Simulation summary

Task: estimate the rev-vdW-DF2 result for an ordered monolayer of the sulfonic acid C12H26O3S (R-SO3H → RSO3* + H*, R = dodecyl, H* on a surface anion) on bare anatase TiO2(101) (3.45 molecules per nm², 2 per cell) (remark: not checked against measurements).
Answer: ΔE_rxn per molecule (vs uncoated surface + gas, negative if favourable) -2.61 eV and areal reaction energy ΔE/A (uncoated surface and gas as reference, ΔE < 0 favorable) -9.0 eV/nm²

Task: estimate the HISS result for manganese on the hafnium site (Mn_Hf) in monoclinic HfO2 (net spin moment: 5 μB for charge +2, 4 μB for charge +1) (remark: the spin is unsure; such values missed their lab check).
Answer: photon energy of vertical emission on electron capture at charge +2, if radiative 4.52 eV

Q: What does r²SCAN give for a Zn atom (bonded to 4 O; 3.76 Å from the defect) at interstitial H (charge +1; as a hydroxyl; nearest metals Zn at 2.4 Å, Zn at 2.5 Å, In at 2.7 Å, Ga at 2.7 Å and Zn at 2.8 Å) in amorphous InGaZnO4 cooled from the melt at 3 K/ps (remark: not checked against measurements; a learned potential made the glass; includes a lasting rearrangement of the glass; without the cell's charged background, about 0.2 eV higher per unit of positive charge; with the core hole its sign may differ)?
A: The Zn 1s XPS binding energy shift (initial-state approximation) referenced to the mean of all Zn sites in the defect-free film is 0.71 eV and the change in the atom's initial-state Zn 1s binding energy on introducing the defect is -0.02 eV.

Task: estimate the harmonic transition-state theory on r2SCAN+rVV10//rev-vdW-DF2 result for the reaction MoH(Cp)* → Mo(Cp)* + H* on Mo(321) (remark: the same calculation in rev-vdW-DF2 missed its lab check on barriers).
Answer: log₁₀ of the forward rate constant k_f (s⁻¹) at 200 °C 11.9, log₁₀ of the forward rate constant k_f (s⁻¹) at 300 °C 12.2, log₁₀ of the forward rate constant k_f (s⁻¹) at 400 °C 12.4 and common logarithm of the rate constant of the back reaction in s⁻¹ per site, at 300 °C and unit coverages 11.3

Task: estimate the LC-ωPBE-D3(BJ)/SMD//B3LYP-D4 result for the aqueous cleavage of the Si-N bond of Si(NHSiH3)(NH2)2-NH2 (a cluster model of silicon nitride) by H3PO4 (3 further explicit waters, etchant at 1 mol/L, associative path) (remark: this method missed its lab check; the change with temperature is unreliable; ωB97M-V's Si-N barriers are far below those from measured etch rates).
Answer: common logarithm of the transition-state theory (TST) rate per bond per second in 1 molar etchant at 80 °C 6.7 and common logarithm of the transition-state theory (TST) rate per bond per second in 1 molar etchant at 160 °C 8.2

Q: What does r2SCAN with half a core hole give for an O atom (neighbours Zn at 1.92 Å (which has 4 O), Zn at 2.09 Å (4 O), In at 2.25 Å (6 O), In at 2.36 Å (6 O)) in amorphous ternary oxide containing indium and zinc in a mole ratio of 1 to 1 (pristine, quenched model 1, 1 eV broadening, energies calibrated against the measured ZnO peak) (remark: such values missed their lab check; a learned potential made the glass)?
A: The X-ray absorption onset E_onset at the O K edge (0.25 Mb criterion) is 531.18 eV, the center of gravity of the O K-edge absorption from 528 to 548 eV is 538.15 eV, the oxygen K-edge absorption peak energy (1st of 3 peaks) is 533.6 eV, the energy of the 2nd of 3 peaks in the O K-edge XANES is 538.9 eV and the O K-edge XAS peak energy E_peak (3rd of 3) is 542.6 eV.

Q: What does r2SCAN+rVV10 give for an inhibitor layer of HCOOH (bound by HCOOH + OH* → CHO2* + H2O) on non-crystalline SiO2 with 4.1 surface OH groups per square nanometer (1.45 nm² surface unit cell) (remark: this method missed its lab check on layers' densities and losses; one patch of a glass that a learned potential made; the full layer is unfavourable at 200 °C and 100 Pa; the slab has a lower form)?
A: The mean reaction energy of the molecules added between 3.4 and 4.1 per nm² is 0.44 eV.

Q: What does transition-state theory on RPBE with PBEsol's prefactor give for an isolated rhodium adatom at an A step on Rh(111) (remark: the same calculation in r2SCAN+rVV10 missed its lab check on barriers; only a scale, as the barrier is under 3 kT)?
A: The single-path rate of terrace migration by hopping at 400 °C is 1.7e+11 s⁻¹.

Task: estimate the r²SCAN result for an O atom (bonded to 2 In, 1 Ga and 1 Zn; 3.96 Å from the defect) at interstitial H (charge +1; as a hydroxyl; nearest metals Zn at 2.3 Å, Zn at 2.5 Å, Ga at 2.5 Å, In at 2.9 Å and Ga at 3.0 Å) in a-InGaZnO (In:Ga:Zn = 1:1:2) (remark: not checked against measurements; a learned potential made the glass; without the cell's charged background, about 0.2 eV higher per unit of positive charge; with the core hole its sign may differ).
Answer: O 1s XPS binding energy shift (initial-state approximation) referenced to the mean of all O sites in the defect-free film 0.66 eV and change in the atom's initial-state O 1s binding energy on introducing the defect 0.12 eV

Q: What does r2SCAN+rVV10 on rescaled PBEsol geometries give for the (223) face of cubic TiN (space group Fm-3m) (miscut from nitrogen-terminated (111), not reconstructed, energetically preferred edge in PBEsol at the middle of the chemical potential range, most undercoordinated atom N with 3 neighbors, 0.33 N atoms per period short of the bulk-plus-terrace count) (remark: not checked against measurements)?
A: The vacuum work function is 6.1 eV.
When TiN (Fm-3m) is measured, the work function is 3.74 eV.

Task: estimate the HSE result for carbon at an interstitial site complexed with carbon at an interstitial site (C_i–C_i) in diamond cubic Si (space group Fd-3m) (charge -1, spin 1/2, about Cs symmetry, nucleus: Si with 2 C at 1.78 to 1.86 Å and 3 Si at 2.32 to 2.48 Å, 1.86 Å from the atom with the most spin, mean of 2 alike) (remark: the isotropic part lacks core polarization).
Answer: ²⁹Si A-tensor principal component of least magnitude 27.8 MHz, median-magnitude eigenvalue of A(²⁹Si) 30.3 MHz and largest-magnitude principal value of the ²⁹Si hyperfine tensor 30.5 MHz

Q: What does ωB97X-D3(BJ) give for gaseous GeMe2(tBu)⁺ (singlet, cation of: (tert-butyl)dimethylgermanium)?
A: The vibrational zero-point energy is 5.304 eV.

Task: estimate the r2SCAN+rVV10 result for Pca2₁ ZrO2 with 3.12% Sr on cation sites, compensated by vacancies on 1.56% of O sites (0% biaxial strain relative to the polar phase's (111) plane, lowest-energy orientation for this phase, one Zr31SrO63 SQS cell) (remark: not checked against measurements).
Answer: calculated E_gap (counting any defect levels) 4.0 eV

Q: What does harmonic transition-state theory on optB88-vdW//rev-vdW-DF2 give for the reaction cyclo[C(CHC)CHCCHCHCH]* → cyclo[C(CHC)CCCHCHCH]* + H* on Ru(0001) (remark: the same calculation in rev-vdW-DF2 missed its lab check on barriers)?
A: The log₁₀ of the forward rate constant k_f (s⁻¹) at 200 °C is 6.0, the log₁₀ of the forward rate constant k_f (s⁻¹) at 300 °C is 7.4, the log₁₀ of the forward rate constant k_f (s⁻¹) at 400 °C is 8.4 and the common logarithm of the rate constant of the back reaction in s⁻¹ per site, at 300 °C and unit coverages is 7.0.

Task: estimate the r²SCAN result for an In atom (bonded to 5 O and 1 H; to 5 O without the defect; 2.34 Å from the defect) at an O vacancy holding one H (charge +1; as H on metal; the missing O was bonded to 3 In; nearest metals In at 2.3 Å, In at 2.7 Å, In at 2.8 Å, In at 2.8 Å and In at 3.6 Å) in amorphous In2O3 (remark: not checked against measurements; a learned potential made the glass; without the cell's charged background, about 0.2 eV higher per unit of positive charge; with the core hole its sign may differ).
Answer: In 1s XPS binding energy shift (initial-state approximation) referenced to the mean of all In sites in the defect-free film 0.08 eV and change in the atom's initial-state In 1s binding energy on introducing the defect 0.01 eV

Task: estimate the r2SCAN+rVV10 result for (2,4-dimethylpentadienyl)(ethylcyclopentadienyl)ruthenium adsorbed on non-crystalline Ta2O5 with 4.7 surface OH groups per square nanometer (1.27 nm² surface unit cell) (remark: one patch of a glass that a learned potential made; the slab has a lower form).
Answer: shortest distance from the molecule's Ru to the surface's H 2.57 angstrom and net Bader charge on the adsorbed molecule 0.08 e

Q: What does LAK on r2SCAN geometries give for an O atom (bonded to 2 In and 1 Ga; 3.98 Å from the defect) at an O vacancy holding one H (charge +1; as H on metal; the missing O was bonded to 1 In and 2 Ga; nearest metals Ga at 2.1 Å, In at 2.3 Å, Ga at 2.7 Å, Ga at 3.3 Å and In at 3.5 Å) in amorphous ternary oxide containing indium and gallium in a mole ratio of 3 to 1 (remark: such values missed their lab check; a learned potential made the glass; the sign means little, as η is near 1)?
A: The ¹⁷O quadrupole coupling constant (C_Q) is -4.17 MHz.

Task: estimate the r²SCAN result for a vacancy of Zr next to interstitial H in monoclinic ZrO2 (space group P21/c) (charge -3, atom: O with 1 H at 0.99 Å and 2 Zr at 2.09 to 2.18 Å, 1.0 Å from the defect).
Answer: QTAIM atomic charge of O in the ground state -1.35 e and shift in the QTAIM atomic charge of O from its value in the defect-free crystal -0.05 e

Task: estimate the HSE06 ΔSCF on r2SCAN+rVV10 geometries result for a C atom (bonded to 2 H and 2 F) of intact adsorbed CH2F2 on non-crystalline Al2O3 carrying 7.2 OH per nm² of surface (adsorption density 0.90 nm⁻²) (remark: not checked against measurements; one small patch, and a learned potential made the glass; the surface is metastable, as it has a lower form; less sure, as electrons probably drifted into a level that the hole pulls down).
Answer: C 1s binding energy shift with respect to C bound to 2 H and 2 F atoms in gaseous CH2F2 -0.47 eV

Task: estimate the HSE result for H_i defect in amorphous In-Zn oxide, cation ratio In:Zn = 2:1 (168-atom model no. 5) (remark: a learned potential made the glass; not checked against measurements; the RPA puts such levels lower in energy).
Answer: E_c − E(+1/-1) between the ground-state sites of the two charge states (q = -1: hydride only) -1.12 eV

Q: What does CCSD(T)//ωB97X-D3(BJ) give for the ligand-exchange pathway from MoO2I2 + Al(CH3)2Cl to MoO2ClI + Al(CH3)2I in the gas phase (remark: not checked against measurements)?
A: The heat of reaction ΔH at 298 K is 18.6 kJ/mol.

Q: What does r²SCAN give for the 14 O atoms (those within 4 Å of the defect) at an O vacancy holding one H (charge +1; as H on metal; the missing O was bonded to 2 In, 1 Ga and 1 Zn; nearest metals In at 2.1 Å, In at 2.2 Å, Ga at 2.2 Å, Zn at 2.6 Å and Zn at 3.6 Å) in a-InGaZnO (In:Ga:Zn = 1:3:2) (remark: not checked against measurements; a learned potential made the glass; without the cell's charged background, about 0.2 eV higher per unit of positive charge)?
A: The average defect-induced change in the initial-state O 1s binding energy of the same atoms is 0.21 eV.

Task: estimate the DD-RSH-CAM result for gallium on the lithium site (Ga_Li) in ferroelectric TaLiO3 (space group R3c).
Answer: trap level E_t − E_v (2+/0) 5.96 eV and trap depth E_c − E_t (2+/0) 0.66 eV

Task: estimate the r2SCAN+rVV10 result for 1,2,4-triazole adsorbed on bare W(110) slab (1.13 nm² surface unit cell).
Answer: difference in cell dipole moment, after minus before adsorption (positive if its positive end points outward) 0.44 e Å, ΔΦ -0.71 eV, ΔE_ZPE of adsorption -0.05 eV and entropy change on adsorption (harmonic approximation, 250 °C, 1 bar) -201 J/(mol K)